compound & space group & method & result \\
\hline
Na2Cr2TiS6 & C2/m & DFT (r2SCAN) & distance to the next valence band of its spin 0.00 eV \\
Nb$_2$Ba$_3$S$_7$ & I4/mmm & hybrid DFT (HSE06) & calculated band gap 0.00 eV \\
Ga$_2$MoZr$_2$ & P4/mbm & DFT (r2SCAN) & mean Bader charge (Zr) 1.41 e; mean Bader charge (Mo) -0.42 e; mean Bader charge (Ga) -1.20 e \\
Co$_{10}$CrTi$_4$Ge$_5$ & R$\bar{3}$m & DFT (r2SCAN) & formation energy -0.42 eV per atom \\
C$_6$H$_5$N$_2$NaO$_6$ & C2 & hybrid DFT (HSE06) & calculated least direct gap 2.73 eV; calculated band gap with spin-orbit coupling 2.55 eV \\
Y3AuGa3 & C2/m & DFT (r2SCAN) & electrons per atom (filled shells, Y 4d) 1.9; band centre from the Fermi level (filled shells, Y 4d) -1.98 eV; electrons per atom (filled shells, Au 5d) 9.5; band centre from the Fermi level (filled shells, Au 5d) -5.20 eV; electrons per atom (filled shells, Ga 4s) 1.1; band centre from the Fermi level (filled shells, Ga 4s) -6.42 eV \\
CsTi2Br7 & P21/m & r²SCAN+U+rVV10 & electron effective mass 15.00 electron masses \\
VW2Mo & P4/mmm & DFT (r2SCAN) & plasma frequency 6.56 eV; rms Fermi velocity 8.47 ×10⁵ m/s; resistivity times mean free path 10.4 ×10⁻¹⁶ Ω m²; lowest plasma frequency 6.46 eV; highest plasma frequency 6.74 eV; resistivity times mean free path along best axis 9.98 ×10⁻¹⁶ Ω m² \\
SrCaSn2Cl8 & P-1 & r²SCAN+rVV10 & mean Bader charge (Sr) 1.64 e; mean Bader charge (Ca) 1.61 e; mean Bader charge (Sn) 1.36 e; mean Bader charge (Cl) -0.75 e \\
CuTi2O2(PO4)2 & P21/c & DFT (r2SCAN) & electrons per atom (filled shells, Cu 3d) 9.2; band centre from the valence band top (filled shells, Cu 3d) -1.90 eV; electrons per atom (filled shells, Ti 3d) 2.0; band centre from the valence band top (filled shells, Ti 3d) -3.91 eV; electrons per atom (filled shells, P 3p) 1.0; band centre from the valence band top (filled shells, P 3p) -6.07 eV \\
C$_{13}$H$_9$ClN$_2$O$_2$S & P$\bar{1}$ & r²SCAN+rVV10 & field gradient Vzz (S) 2.32 ×10²¹ V/m²; field gradient's asymmetry (S) 0.90; quadrupole coupling size (S) 3.89 MHz; highest NQR line (S) 2.19 MHz; field gradient Vzz (Cl) 34.7 ×10²¹ V/m²; field gradient's asymmetry (Cl) 0.10 \\
RuSrSbO$_6$ & P312 & DFT (r2SCAN) & elastic constant (C11) 227 GPa; elastic constant (C12) 113 GPa; elastic constant (C13) 59.7 GPa; elastic constant (C33) 107 GPa; elastic constant (C44) 42.3 GPa; elastic constant (C15) -15.4 GPa \\